Computed values

Calculations on Co3AlSi5 in Imm2 with r²SCAN yield a density of 4.94 g/cm³, an energy above competing phases of 34 meV/atom, a cohesive energy of 4.95 eV/atom and a states at Fermi level of 0.45 per eV per atom.